transition-state theory on r²SCAN+rVV10 gives one H2O molecule in amorphous SiO2 (remark: this method missed its lab check on average over such films; a learned potential made the glass; may hold only below about 10^5 Pa; uncertain by an order of magnitude or more; a real film may be far more permeable; in some cells what the saddle joins is unconfirmed, or the barrier is only a lower bound for its path, or the gas only turns or shifts at the saddle, or one of the path's saddles is unconfirmed, so the barrier may be too low, or the top is approximate, as no saddle converged, or a lower path may be missing) a log₁₀[P/(mol m⁻¹ s⁻¹ Pa⁻¹)] for the dilute gas at 25 °C, 5-cell median of -18.7.